{"compound": "gallium monoarsenide (GaAs)", "expt.": "hole mass 0.5 m_e (averaged)", "method": "DFT-PBEsol", "reciprocal of the direction-averaged inverse hole effective mass [m_0]": 0.065}